Relaxed structures from a DFT study of interstitial H near the interface of pseudomorphic Ge on Si(001)

They can include metastable forms and reference structures, such as a clean host or a free molecule. Learned potentials proposed many of the starting structures, and made any amorphous part.

A periodic cell (Ge120HSi120, charge -1), relaxed in r2SCAN:
241
Lattice="12.174 0 0 0 12.174 0 0 0 33.8162" pbc="T T T"
Ge 7.913 0.607 0.717
Ge 11.565 1.825 0.717
Ge 3.043 3.043 0.717
Ge 6.696 4.259 0.717
Ge 10.347 5.477 0.717
Ge 1.826 6.695 0.717
Ge 5.478 7.912 0.717
Ge 9.13 9.129 0.717
Ge 0.609 10.347 0.717
Ge 4.261 11.564 0.717
Ge 3.652 1.216 2.18
Ge 7.305 2.432 2.18
Ge 10.956 3.651 2.18
Ge 2.435 4.868 2.18
Ge 6.087 6.085 2.18
Ge 9.739 7.302 2.18
Ge 1.218 8.521 2.18
Ge 4.869 9.737 2.18
Ge 8.521 10.954 2.18
Ge 0 12.172 2.181
Ge 1.827 0.606 3.637
Ge 5.478 1.823 3.636
Ge 9.131 3.04 3.637
Ge 0.609 4.258 3.637
Ge 4.262 5.476 3.637
Ge 7.913 6.693 3.638
Ge 11.566 7.91 3.636
Ge 3.044 9.128 3.637
Ge 6.696 10.344 3.637
Ge 10.348 11.562 3.637
Ge 9.739 1.214 5.097
Ge 1.218 2.432 5.097
Ge 4.871 3.649 5.096
Ge 8.522 4.866 5.097
Ge 0.002 6.085 5.096
Ge 3.654 7.301 5.097
Ge 7.304 8.518 5.098
Ge 10.956 9.735 5.097
Ge 2.436 10.953 5.097
Ge 6.085 12.171 5.096
Ge 7.911 0.606 6.554
Ge 11.566 1.821 6.555
Ge 3.046 3.038 6.554
Ge 6.696 4.257 6.557
Ge 10.349 5.476 6.553
Ge 1.829 6.691 6.556
Ge 5.479 7.909 6.558
Ge 9.13 9.127 6.557
Ge 0.609 10.341 6.553
Ge 4.261 11.56 6.557
Ge 3.653 1.213 8.017
Ge 7.304 2.429 8.017
Ge 10.959 3.649 8.011
Ge 2.44 4.863 8.014
Ge 6.088 6.082 8.018
Ge 9.739 7.3 8.016
Ge 1.22 8.517 8.015
Ge 4.87 9.734 8.019
Ge 8.517 10.954 8.014
Ge 0.001 12.166 8.013
Ge 1.828 0.596 9.473
Ge 5.479 1.819 9.478
Ge 9.133 3.044 9.47
Ge 0.614 4.25 9.469
Ge 4.263 5.472 9.479
Ge 7.914 6.692 9.477
Ge 11.568 7.906 9.471
Ge 3.044 9.124 9.479
Ge 6.696 10.343 9.478
Ge 10.345 11.563 9.468
Ge 9.745 1.22 10.927
Ge 1.217 2.421 10.93
Ge 4.872 3.645 10.939
Ge 8.52 4.864 10.937
Ge 0.007 6.075 10.925
Ge 3.654 7.298 10.94
Ge 7.304 8.517 10.94
Ge 10.952 9.735 10.924
Ge 2.44 10.95 10.941
Ge 6.085 12.167 10.941
Ge 7.921 0.612 12.383
Ge 11.567 1.822 12.395
Ge 3.042 3.023 12.389
Ge 6.695 4.259 12.402
Ge 10.357 5.469 12.383
Ge 1.822 6.691 12.392
Ge 5.477 7.913 12.4
Ge 9.134 9.13 12.391
Ge 0.599 10.345 12.382
Ge 4.267 11.546 12.409
Ge 2.428 4.85 13.838
Ge 9.748 7.293 13.838
Ge 1.215 8.527 13.839
Ge 8.522 10.964 13.839
Ge 3.659 1.207 13.862
Ge 7.303 2.426 13.855
Ge 10.953 3.647 13.856
Ge 6.084 6.085 13.862
Ge 4.876 9.725 13.882
Ge 0.008 12.17 13.854
Ge 1.833 0.595 15.32
Ge 5.488 1.807 15.324
Ge 9.129 3.031 15.315
Ge 0.607 4.256 15.311
Ge 4.251 5.435 15.299
Ge 7.94 6.665 15.298
Ge 11.567 7.91 15.302
Ge 3.031 9.102 15.316
Ge 6.727 10.331 15.317
Ge 10.352 11.557 15.303
Ge 3.594 7.237 16.745
Ge 7.39 8.5 16.746
Ge 9.744 1.204 16.774
Ge 1.222 2.431 16.775
Ge 4.88 3.638 16.783
Ge 8.504 4.846 16.783
Ge 12.154 6.081 16.773
Ge 10.975 9.739 16.771
Ge 2.454 10.942 16.781
Ge 6.098 12.15 16.783
H 4.952 9.488 17.02
Si 5.374 8.221 17.949
Si 7.913 0.617 18.18
Si 11.567 1.825 18.177
Si 3.04 3.055 18.181
Si 6.671 4.308 18.205
Si 10.33 5.474 18.175
Si 1.8 6.675 18.182
Si 9.164 9.122 18.182
Si 0.62 10.354 18.175
Si 4.27 11.56 18.191
Si 6.037 6.229 19.428
Si 0.001 0 19.535
Si 3.65 1.228 19.524
Si 7.296 2.455 19.522
Si 10.955 3.653 19.531
Si 2.437 4.874 19.545
Si 9.735 7.297 19.545
Si 1.222 8.523 19.531
Si 8.518 10.954 19.529
Si 4.857 9.782 19.608
Si 1.828 0.615 20.892
Si 5.475 1.839 20.89
Si 9.122 3.053 20.89
Si 0.609 4.258 20.896
Si 4.296 5.502 20.857
Si 7.869 6.693 20.855
Si 11.569 7.91 20.892
Si 3.033 9.131 20.922
Si 6.704 10.358 20.923
Si 10.343 11.566 20.89
Si 9.735 1.224 22.248
Si 4.866 3.675 22.236
Si 8.513 4.891 22.236
Si 7.31 8.513 22.25
Si 6.091 0.019 22.258
Si 1.214 2.434 22.257
Si 0.002 6.086 22.256
Si 3.653 7.292 22.251
Si 10.955 9.739 22.251
Si 2.423 10.963 22.262
Si 7.913 0.622 23.618
Si 11.56 1.829 23.613
Si 3.048 3.049 23.605
Si 6.694 4.269 23.602
Si 10.341 5.481 23.606
Si 1.829 6.692 23.614
Si 5.477 7.916 23.607
Si 9.13 9.128 23.611
Si 0.6 10.354 23.619
Si 4.26 11.571 23.61
Si 12.165 0.004 24.978
Si 3.65 1.223 24.969
Si 7.303 2.449 24.972
Si 10.953 3.658 24.97
Si 2.434 4.867 24.974
Si 6.087 6.091 24.969
Si 9.741 7.306 24.973
Si 1.217 8.523 24.97
Si 4.869 9.742 24.968
Si 8.52 10.959 24.969
Si 1.824 0.612 26.331
Si 5.477 1.831 26.329
Si 9.129 3.051 26.333
Si 0.607 4.261 26.332
Si 4.261 5.48 26.33
Si 7.912 6.699 26.33
Si 11.566 7.914 26.332
Si 3.043 9.133 26.329
Si 6.694 10.351 26.329
Si 10.341 11.568 26.335
Si 6.086 0.004 27.689
Si 9.735 1.222 27.693
Si 1.215 2.436 27.693
Si 4.869 3.655 27.692
Si 8.521 4.875 27.694
Si 0 6.088 27.693
Si 3.651 7.306 27.69
Si 7.303 8.525 27.69
Si 10.955 9.741 27.692
Si 2.433 10.959 27.69
Si 4.26 11.567 29.05
Si 7.91 0.611 29.053
Si 11.563 1.827 29.052
Si 3.042 3.045 29.052
Si 6.695 4.263 29.052
Si 10.348 5.481 29.053
Si 1.826 6.697 29.052
Si 5.477 7.915 29.051
Si 9.129 9.132 29.052
Si 0.608 10.349 29.052
Si 12.172 0 30.413
Si 3.651 1.218 30.412
Si 7.302 2.436 30.413
Si 10.955 3.653 30.413
Si 2.434 4.87 30.413
Si 6.086 6.089 30.412
Si 9.738 7.306 30.414
Si 1.217 8.522 30.412
Si 4.869 9.741 30.411
Si 8.52 10.958 30.412
Si 1.825 0.609 31.773
Si 5.477 1.826 31.774
Si 9.13 3.043 31.774
Si 0.608 4.261 31.774
Si 4.26 5.479 31.774
Si 7.912 6.696 31.774
Si 11.565 7.914 31.774
Si 3.043 9.131 31.773
Si 6.695 10.348 31.773
Si 10.347 11.565 31.774
Si 6.086 0 33.129
Si 9.739 1.217 33.13
Si 1.217 2.435 33.129
Si 4.869 3.652 33.13
Si 8.521 4.869 33.129
Si -0.001 6.087 33.13
Si 3.652 7.304 33.129
Si 7.304 8.522 33.129
Si 10.956 9.739 33.13
Si 2.434 10.956 33.129

A periodic cell (Ge120HSi120, charge -1), relaxed in r2SCAN:
241
Lattice="12.174 0 0 0 12.174 0 0 0 33.8162" pbc="T T T"
Ge 7.912 0.61 0.717
Ge 11.564 1.828 0.717
Ge 3.042 3.046 0.716
Ge 6.694 4.263 0.717
Ge 10.346 5.48 0.717
Ge 1.825 6.698 0.717
Ge 5.477 7.915 0.716
Ge 9.129 9.132 0.717
Ge 0.607 10.35 0.717
Ge 4.259 11.568 0.717
Ge 12.172 0.002 2.18
Ge 3.65 1.22 2.18
Ge 7.303 2.437 2.18
Ge 10.955 3.655 2.181
Ge 2.433 4.873 2.18
Ge 6.085 6.09 2.18
Ge 9.737 7.306 2.18
Ge 1.216 8.525 2.18
Ge 4.868 9.742 2.18
Ge 8.52 10.959 2.18
Ge 1.824 0.613 3.637
Ge 5.477 1.83 3.636
Ge 9.128 3.047 3.637
Ge 0.607 4.265 3.637
Ge 4.259 5.482 3.637
Ge 7.911 6.699 3.637
Ge 11.563 7.916 3.636
Ge 3.042 9.134 3.638
Ge 6.693 10.351 3.637
Ge 10.346 11.568 3.637
Ge 6.083 0.004 5.096
Ge 9.737 1.221 5.097
Ge 1.216 2.439 5.097
Ge 4.87 3.656 5.096
Ge 8.519 4.873 5.097
Ge -0.001 6.092 5.097
Ge 3.651 7.309 5.098
Ge 7.301 8.525 5.097
Ge 10.953 9.742 5.096
Ge 2.433 10.961 5.097
Ge 7.909 0.615 6.554
Ge 11.563 1.832 6.555
Ge 3.043 3.047 6.554
Ge 6.693 4.267 6.557
Ge 10.346 5.485 6.553
Ge 1.825 6.7 6.557
Ge 5.476 7.918 6.558
Ge 9.126 9.136 6.556
Ge 0.606 10.351 6.553
Ge 4.259 11.57 6.557
Ge 12.17 0.003 8.011
Ge 3.651 1.223 8.017
Ge 7.302 2.44 8.017
Ge 10.954 3.66 8.013
Ge 2.438 4.873 8.014
Ge 6.085 6.093 8.019
Ge 9.735 7.31 8.015
Ge 1.216 8.527 8.016
Ge 4.867 9.744 8.018
Ge 8.515 10.963 8.014
Ge 1.822 0.609 9.47
Ge 5.476 1.834 9.478
Ge 9.127 3.057 9.473
Ge 0.61 4.264 9.468
Ge 4.259 5.484 9.478
Ge 7.91 6.703 9.479
Ge 11.561 7.92 9.471
Ge 3.041 9.134 9.477
Ge 6.692 10.354 9.479
Ge 10.341 11.577 9.468
Ge 6.083 0.008 10.939
Ge 9.738 1.232 10.93
Ge 1.21 2.433 10.927
Ge 4.87 3.659 10.941
Ge 8.515 4.876 10.941
Ge 0.003 6.091 10.924
Ge 3.651 7.31 10.939
Ge 7.301 8.529 10.94
Ge 10.947 9.751 10.925
Ge 2.435 10.963 10.936
Ge 7.913 0.63 12.388
Ge 11.562 1.831 12.395
Ge 3.034 3.041 12.383
Ge 6.688 4.281 12.409
Ge 10.356 5.482 12.382
Ge 1.821 6.697 12.391
Ge 5.478 7.914 12.4
Ge 9.133 9.136 12.392
Ge 0.598 10.358 12.383
Ge 4.26 11.568 12.402
Ge 2.433 4.863 13.839
Ge 9.74 7.3 13.839
Ge 1.207 8.534 13.838
Ge 8.527 10.977 13.838
Ge 0.002 0.006 13.855
Ge 3.652 1.226 13.855
Ge 7.296 2.446 13.862
Ge 10.947 3.657 13.854
Ge 6.079 6.102 13.882
Ge 4.872 9.742 13.862
Ge 1.826 0.622 15.315
Ge 5.467 1.846 15.324
Ge 9.122 3.058 15.319
Ge 0.603 4.27 15.303
Ge 4.228 5.496 15.316
Ge 7.924 6.724 15.316
Ge 11.562 7.917 15.302
Ge 3.015 9.162 15.298
Ge 6.704 10.392 15.299
Ge 10.348 11.571 15.311
Ge 3.565 7.327 16.746
Ge 7.361 8.59 16.745
Ge 6.075 0.016 16.783
Ge 9.733 1.222 16.775
Ge 1.211 2.449 16.774
Ge 4.857 3.677 16.782
Ge 8.501 4.885 16.78
Ge 12.154 6.088 16.771
Ge 10.975 9.746 16.773
Ge 2.451 10.98 16.783
H 6.003 6.339 17.02
Si 5.581 7.606 17.949
Si 7.915 0.598 18.181
Si 11.562 1.828 18.176
Si 3.042 3.036 18.18
Si 6.685 4.267 18.191
Si 10.335 5.473 18.175
Si 1.791 6.705 18.182
Si 9.155 9.152 18.182
Si 0.625 10.353 18.175
Si 4.284 11.519 18.205
Si 4.918 9.598 19.428
Si 0 0 19.531
Si 3.659 1.198 19.522
Si 7.305 2.425 19.524
Si 10.954 3.653 19.534
Si 2.437 4.873 19.529
Si 9.733 7.304 19.531
Si 1.22 8.53 19.545
Si 8.518 10.953 19.545
Si 6.098 6.046 19.608
Si 1.833 0.601 20.89
Si 5.48 1.814 20.889
Si 9.127 3.039 20.892
Si 0.612 4.261 20.89
Si 4.251 5.47 20.923
Si 7.922 6.696 20.922
Si 11.561 7.918 20.892
Si 3.086 9.134 20.855
Si 6.659 10.325 20.856
Si 10.346 11.569 20.895
Si 1.22 2.429 22.248
Si 3.645 7.315 22.25
Si 2.442 10.936 22.236
Si 6.089 12.153 22.235
Si 9.741 1.22 22.257
Si 4.864 3.634 22.258
Si 8.532 4.864 22.261
Si 0 6.088 22.251
Si 7.303 8.536 22.251
Si 10.953 9.741 22.256
Si 7.907 0.604 23.604
Si 11.569 1.825 23.613
Si 3.042 3.032 23.618
Si 6.695 4.256 23.609
Si 10.355 5.473 23.618
Si 1.825 6.699 23.611
Si 5.478 7.911 23.607
Si 9.126 9.136 23.614
Si 0.614 10.346 23.606
Si 4.261 11.558 23.602
Si 3.652 1.205 24.972
Si 7.305 2.43 24.969
Si 10.963 3.649 24.977
Si 2.435 4.868 24.968
Si 6.086 6.085 24.967
Si 9.738 7.305 24.97
Si 1.214 8.522 24.973
Si 4.869 9.736 24.969
Si 8.521 10.96 24.974
Si 0.002 12.169 24.97
Si 1.826 0.603 26.333
Si 5.478 1.822 26.329
Si 9.131 3.042 26.33
Si 0.613 4.259 26.335
Si 4.261 5.476 26.329
Si 7.912 6.694 26.329
Si 11.563 7.913 26.332
Si 3.043 9.129 26.33
Si 6.694 10.347 26.33
Si 10.348 11.566 26.332
Si 9.74 1.218 27.693
Si 1.22 2.432 27.693
Si 4.869 3.65 27.689
Si 8.522 4.869 27.69
Si 0 6.087 27.692
Si 3.652 7.302 27.69
Si 7.303 8.521 27.69
Si 10.955 9.74 27.692
Si 2.434 10.952 27.694
Si 6.086 12.172 27.692
Si 6.695 4.26 29.05
Si 7.913 0.608 29.052
Si 11.566 1.827 29.052
Si 3.045 3.042 29.052
Si 10.347 5.478 29.052
Si 1.826 6.696 29.052
Si 5.477 7.913 29.051
Si 9.128 9.131 29.051
Si 0.607 10.347 29.053
Si 4.26 11.565 29.052
Si -0.001 0 30.413
Si 3.652 1.217 30.413
Si 7.304 2.435 30.412
Si 10.956 3.653 30.413
Si 2.434 4.869 30.412
Si 6.086 6.087 30.411
Si 9.738 7.305 30.412
Si 1.216 8.521 30.413
Si 4.869 9.739 30.412
Si 8.521 10.957 30.413
Si 1.825 0.61 31.774
Si 5.478 1.827 31.774
Si 9.129 3.044 31.773
Si 0.608 4.262 31.774
Si 4.26 5.479 31.773
Si 7.912 6.696 31.773
Si 11.564 7.914 31.774
Si 3.043 9.132 31.774
Si 6.694 10.349 31.774
Si 10.347 11.566 31.773
Si 6.086 0.001 33.13
Si 9.738 1.219 33.129
Si 1.216 2.436 33.13
Si 4.869 3.654 33.129
Si 8.521 4.871 33.129
Si 12.173 6.088 33.13
Si 3.651 7.305 33.129
Si 7.303 8.523 33.129
Si 10.956 9.74 33.13
Si 2.434 10.958 33.13

A periodic cell (Ge120HSi120, charge -1), relaxed in r2SCAN:
241
Lattice="12.174 0 0 0 12.174 0 0 0 33.8162" pbc="T T T"
Ge 7.911 0.609 0.716
Ge 11.563 1.825 0.716
Ge 3.042 3.044 0.716
Ge 6.694 4.261 0.716
Ge 10.346 5.478 0.715
Ge 1.825 6.695 0.716
Ge 5.477 7.913 0.717
Ge 9.129 9.13 0.716
Ge 0.607 10.348 0.716
Ge 4.259 11.565 0.715
Ge -0.001 0 2.18
Ge 3.652 1.218 2.179
Ge 7.304 2.435 2.179
Ge 10.956 3.653 2.178
Ge 2.434 4.87 2.18
Ge 6.086 6.087 2.18
Ge 9.738 7.304 2.18
Ge 1.216 8.521 2.179
Ge 4.868 9.74 2.18
Ge 8.52 10.957 2.179
Ge 1.827 0.608 3.635
Ge 5.478 1.827 3.636
Ge 9.131 3.045 3.635
Ge 0.608 4.261 3.635
Ge 4.261 5.479 3.638
Ge 7.912 6.696 3.638
Ge 11.564 7.913 3.635
Ge 3.042 9.129 3.637
Ge 6.694 10.348 3.636
Ge 10.346 11.566 3.635
Ge 6.086 0.001 5.096
Ge 9.741 1.22 5.094
Ge 1.221 2.435 5.093
Ge 4.871 3.652 5.097
Ge 8.523 4.87 5.098
Ge 0 6.087 5.095
Ge 3.653 7.304 5.098
Ge 7.303 8.523 5.097
Ge 10.954 9.739 5.094
Ge 2.433 10.955 5.095
Ge 7.914 0.615 6.551
Ge 11.57 1.827 6.551
Ge 3.045 3.044 6.555
Ge 6.697 4.261 6.557
Ge 10.349 5.479 6.555
Ge 1.826 6.693 6.554
Ge 5.48 7.913 6.558
Ge 9.13 9.131 6.554
Ge 0.605 10.349 6.552
Ge 4.26 11.562 6.553
Ge 0.003 0.003 8.013
Ge 3.652 1.214 8.011
Ge 7.305 2.436 8.018
Ge 10.966 3.653 8.011
Ge 2.439 4.869 8.016
Ge 6.089 6.087 8.018
Ge 9.741 7.306 8.015
Ge 1.214 8.522 8.009
Ge 4.87 9.739 8.017
Ge 8.525 10.964 8.009
Ge 1.827 0.613 9.475
Ge 5.474 1.825 9.473
Ge 9.14 3.044 9.467
Ge 0.613 4.26 9.476
Ge 4.264 5.478 9.478
Ge 7.917 6.696 9.475
Ge 11.569 7.909 9.474
Ge 3.039 9.126 9.468
Ge 6.701 10.355 9.469
Ge 10.349 11.573 9.47
Ge 6.085 0.001 10.936
Ge 9.741 1.222 10.936
Ge 1.233 2.44 10.941
Ge 4.851 3.64 10.934
Ge 8.538 4.867 10.93
Ge 0.019 6.09 10.938
Ge 3.63 7.301 10.933
Ge 7.31 8.531 10.926
Ge 10.957 9.744 10.923
Ge 2.434 10.953 10.927
Ge 7.911 0.618 12.395
Ge 11.572 1.834 12.39
Ge 3.024 3.102 12.424
Ge 6.697 4.254 12.362
Ge 10.365 5.482 12.39
Ge 1.847 6.637 12.424
Ge 5.473 7.92 12.362
Ge 9.14 9.128 12.388
Ge 0.607 10.347 12.385
Ge 4.256 11.559 12.392
Ge 0.003 0.002 13.849
Ge 3.638 1.227 13.825
Ge 6.138 6.104 13.792
Ge 9.76 7.309 13.85
Ge 1.225 8.511 13.823
Ge 8.525 10.958 13.843
Ge 7.306 2.449 13.855
Ge 10.994 3.665 13.857
Ge 4.876 9.732 13.852
Ge 2.644 4.939 13.972
Ge 1.825 0.625 15.308
Ge 5.466 1.801 15.29
Ge 9.152 3.049 15.3
Ge 0.682 4.293 15.271
Ge 7.934 6.696 15.301
Ge 11.586 7.917 15.299
Ge 3.024 9.149 15.291
Ge 6.707 10.341 15.306
Ge 10.35 11.563 15.305
Ge 4.611 5.596 15.592
H 5.948 6.042 16.57
Ge 9.73 1.214 16.767
Ge 1.192 2.454 16.759
Ge 4.852 3.552 16.821
Ge 8.516 4.86 16.765
Ge 12.163 6.074 16.756
Ge 3.581 7.377 16.822
Ge 7.303 8.514 16.766
Ge 10.956 9.734 16.766
Ge 2.429 10.969 16.766
Ge 6.084 12.164 16.766
Si 7.906 0.609 18.175
Si 11.554 1.827 18.169
Si 3.007 3.013 18.191
Si 6.687 4.245 18.165
Si 10.341 5.469 18.165
Si 1.779 6.702 18.19
Si 5.466 7.919 18.166
Si 9.125 9.132 18.169
Si 0.605 10.349 18.172
Si 4.258 11.561 18.177
Si 12.17 0.002 19.528
Si 3.642 1.203 19.543
Si 7.311 2.437 19.537
Si 10.952 3.651 19.53
Si 2.429 4.87 19.527
Si 6.075 6.082 19.508
Si 9.732 7.3 19.522
Si 1.198 8.528 19.544
Si 4.877 9.741 19.537
Si 8.518 10.957 19.528
Si 1.819 0.597 20.901
Si 5.478 1.823 20.89
Si 9.132 3.037 20.899
Si 0.606 4.259 20.889
Si 4.26 5.478 20.885
Si 7.898 6.692 20.878
Si 11.547 7.916 20.897
Si 3.04 9.133 20.89
Si 6.693 10.357 20.898
Si 10.343 11.567 20.89
Si 4.865 3.651 22.246
Si 8.516 4.871 22.245
Si 12.167 6.086 22.249
Si 3.647 7.303 22.246
Si 7.299 8.52 22.245
Si 6.084 0.004 22.258
Si 9.741 1.216 22.258
Si 1.214 2.432 22.252
Si 10.944 9.741 22.256
Si 2.426 10.947 22.259
Si 7.911 0.611 23.616
Si 11.565 1.823 23.616
Si 3.041 3.042 23.609
Si 6.691 4.261 23.607
Si 10.341 5.478 23.609
Si 1.821 6.694 23.608
Si 5.473 7.912 23.606
Si 9.119 9.13 23.613
Si 0.6 10.343 23.616
Si 4.256 11.563 23.613
Si 3.648 1.216 24.972
Si 7.301 2.438 24.973
Si 10.952 3.652 24.971
Si 2.43 4.869 24.969
Si 6.082 6.087 24.968
Si 9.734 7.304 24.971
Si 1.211 8.517 24.973
Si 4.865 9.736 24.971
Si 8.515 10.956 24.974
Si 12.171 12.171 24.976
Si 1.824 0.607 26.334
Si 5.475 1.826 26.331
Si 9.127 3.045 26.333
Si 0.605 4.261 26.33
Si 4.257 5.478 26.329
Si 7.908 6.695 26.33
Si 11.56 7.91 26.333
Si 3.039 9.129 26.331
Si 6.689 10.347 26.333
Si 10.343 11.564 26.333
Si 6.082 0 27.692
Si 9.735 1.217 27.692
Si 1.214 2.435 27.692
Si 4.866 3.652 27.691
Si 8.518 4.87 27.692
Si 12.17 6.085 27.693
Si 3.648 7.303 27.691
Si 7.301 8.521 27.692
Si 10.953 9.738 27.692
Si 2.432 10.955 27.692
Si 7.909 0.608 29.052
Si 11.562 1.826 29.052
Si 3.04 3.043 29.051
Si 6.692 4.261 29.051
Si 10.344 5.478 29.053
Si 1.823 6.695 29.052
Si 5.475 7.912 29.052
Si 9.127 9.129 29.052
Si 0.606 10.347 29.052
Si 4.258 11.565 29.053
Si 12.171 -0.001 30.412
Si 3.649 1.217 30.412
Si 7.301 2.434 30.412
Si 10.953 3.652 30.413
Si 2.432 4.869 30.413
Si 6.084 6.087 30.412
Si 9.736 7.304 30.413
Si 1.215 8.521 30.412
Si 4.867 9.739 30.412
Si 8.519 10.956 30.412
Si 1.823 0.609 31.773
Si 5.475 1.826 31.773
Si 9.127 3.043 31.773
Si 0.606 4.261 31.773
Si 4.258 5.478 31.773
Si 7.91 6.695 31.773
Si 11.563 7.913 31.773
Si 3.041 9.13 31.773
Si 6.693 10.347 31.773
Si 10.345 11.565 31.773
Si 6.085 0 33.128
Si 9.737 1.217 33.129
Si 1.215 2.435 33.129
Si 4.868 3.652 33.129
Si 8.519 4.869 33.129
Si 12.172 6.087 33.129
Si 3.651 7.304 33.129
Si 7.302 8.521 33.129
Si 10.955 9.739 33.129
Si 2.433 10.957 33.129
